First-principles data

HSE06-D3(BJ)//r²SCAN+rVV10 predicts that the reaction [C2H6N]* + MoCl5 → Cl* + [C2H6N]MoCl4 at a full inhibitor layer of (dimethylamino)trimethylsilane (bound by SiMe3(NMe2) + F* → C2H6N* + SiC3H9F; 2.5 per nm²) on F-terminated amorphous HfO₂ (6.7 F nm⁻²) (1.19 nm² cell) (remark: not checked against measurements; in the adsorbed product the ligand only bridges to the surface; one patch of a glass that a learned potential made; other bonds change too; the slab has a lower form) has a ΔEr for forming the adsorbed products from the non-interacting reactants of -1.91 eV.

transition-state theory on optB88-vdW//r²SCAN+rVV10 predicts that the reaction [C5H7O2]* + RuCpEt(CO)2 → Et* + [C5H7O2]Ru(C5H5)(CO)2* (RuCpEt(CO)2 = dicarbonyl(cyclopentadienyl)(ethyl)ruthenium) at a full inhibitor layer of acetylacetone (enol) (bound by Hacac → C5H7O2* + ½ H2; 3.4 per nm²) on clean TiN(100) surface (1.78 nm² cell, gas at 10 Pa) (remark: not checked against measurements; from a constrained structure, not a true saddle; its electronic state is in doubt; with estimated vibrations) has a log k (base 10, k in s⁻¹) for the surface reaction from the adsorbed state at 250 °C of -34.4.